We ran DFT (LDA) on Hf3ZrC4 in Pm-3m and found that its average DOS within approximately ±0.4 eV of the Fermi level is 0.149 states/eV per atom.
We ran DFT (PBEsol) on Mg-site Li in F₆MgNaRb₂ in Fm3̄m, cubic (1 in 4) and found that its average DOS within approximately ±0.4 eV of the Fermi level is 1.546 states/eV per atom.
We ran DFT (PBEsol) on a neutral Ge-on-Al antisite in BaAgAlGe2 in I-4m2 (25-atom cell) and found that its average DOS within approximately ±0.4 eV of the Fermi level is 0.374 states/eV per atom.
When a neutral Ga vacancy (site 2 of 3) in AgGa₈Mg₂ in P4/mmm, tetragonal (33-atom cell) is calculated with DFT (r2SCAN), the average DOS within approximately ±0.4 eV of the Fermi level is 0.345 states/eV per atom.
We ran DFT (r2SCAN) on BiSbZr₆ in Pm3̄, cubic and found that its average DOS within approximately ±0.4 eV of the Fermi level is 1.244 states/eV per atom.
When a neutral Ga vacancy (site 2 of 2) in Ag₅Ga₆Mg in C2/m, monoclinic (36-atom cell) is calculated with DFT (r2SCAN), the average DOS within approximately ±0.4 eV of the Fermi level is 0.307 states/eV per atom.
We ran DFT (PBEsol) on Ag₃Ba₂Ga₄Pd in P4̄m2, tetragonal and found that its average DOS within approximately ±0.4 eV of the Fermi level is 0.579 states/eV per atom.
We ran DFT (PBEsol) on a neutral vanadium antisite on the Ni site (site 3 of 3) in Ni₅V₃ in Pbam, orthorhombic (32-atom cell) and found that its average DOS within approximately ±0.4 eV of the Fermi level is 1.093 states/eV per atom.
We ran DFT (r2SCAN) on a neutral B interstitial in CoGa5 in I4/mcm (24-atom cell) and found that its average DOS within approximately ±0.4 eV of the Fermi level is 0.215 states/eV per atom.
When Ti2WP2 in P4/mbm is calculated with r2SCAN-L, the average DOS within approximately ±0.4 eV of the Fermi level is 0.588 states/eV per atom.
When a neutral native Ti interstitial in Co₃Ti₅ in P6₃/mcm, hexagonal (32-atom cell) is calculated with DFT (r2SCAN), the average DOS within approximately ±0.4 eV of the Fermi level is 0.887 states/eV per atom.
When AuCuIn₆Pd₈ in I4/mmm, tetragonal is calculated with OFR2, the average DOS within approximately ±0.4 eV of the Fermi level is 0.353 states/eV per atom.
We ran mBEEF on a neutral Mo vacancy in Mo₂NbSi₈W in I4/mmm, tetragonal (24-atom cell) and found that its average DOS within approximately ±0.4 eV of the Fermi level is 0.268 states/eV per atom.
We ran WC on Zn-site Ga in SrZn₂ in P6/mmm, hexagonal (1 in 24) and found that its average DOS within approximately ±0.4 eV of the Fermi level is 0.673 states/eV per atom.
When Cu-site Ag in Co₂Cu₃Ti₃ in P6̄2m, hexagonal (1 in 9) is calculated with DFT (PBEsol), the average DOS within approximately ±0.4 eV of the Fermi level is 0.706 states/eV per atom.
When Pt-site Au in PtSi₄Ti₂Zr in Pm, monoclinic (1 in 4) is calculated with r2SCAN-L, the average DOS within approximately ±0.4 eV of the Fermi level is 0.569 states/eV per atom.
When CMg₂OSc₆ in Fm3̄m, cubic is calculated with hybrid DFT (HSE06), the average DOS within approximately ±0.4 eV of the Fermi level is 0.550 states/eV per atom.
We ran DFT (PBEsol) on C₂N₂TaTi₃ in R3̄m, rhombohedral and found that its average DOS within approximately ±0.4 eV of the Fermi level is 0.359 states/eV per atom.
We ran HISS on Y-site Ta in Al₄IrPt₃Y₂ in P4̄m2, tetragonal (1 in 8) and found that its average DOS within approximately ±0.4 eV of the Fermi level is 0.382 states/eV per atom.
When a neutral Pt vacancy (next to 11 Pt and 1 Sb) in Pt8Sb in I4/mmm (27-atom cell) is calculated with MS1, the average DOS within approximately ±0.4 eV of the Fermi level is 0.947 states/eV per atom.
We ran r2SCAN+rVV10 on Si-site In in CaRhSi in P4/nmm, tetragonal (1 in 8) and found that its average DOS within approximately ±0.4 eV of the Fermi level is 0.474 states/eV per atom.
When a neutral Cu vacancy in Co2NiCuAl4 in Amm2 (32-atom cell) is calculated with DFT (PBEsol), the average DOS within approximately ±0.4 eV of the Fermi level is 0.501 states/eV per atom.
We ran r2SCAN-L on PdPt₃Sn₈ in Pm3̄m, cubic (remark: doubtful) and found that its average DOS within approximately ±0.4 eV of the Fermi level is 0.423 states/eV per atom.
We ran hybrid DFT (HSE06) on Cu₂Fe₄HfZr₃ in P1, triclinic and found that its average DOS within approximately ±0.4 eV of the Fermi level is 0.524 states/eV per atom.